First-principles data

Calculations on a surface Cu atom (bonded to 9 Cu, and to In of the adsorbate; level with the adsorbate-free surface's top heavy atom; one of 2 alike) beside reacted InI3 (split into In (on Cu) and 3 × I (on Cu)) on bare Cu(111) (coverage 1.14 per nm²) with RPBE ΔSCF on r²SCAN+rVV10 geometries (remark: its lab check passed, but had no case like this; other products may be lower) yield a core-level Cu 2p3/2 binding energy (from the Fermi level, calibrated to one measured line) of 932.81 eV and a core-level Cu 2p3/2 binding-energy shift (relative to the substrate's own line) of 0.00 eV.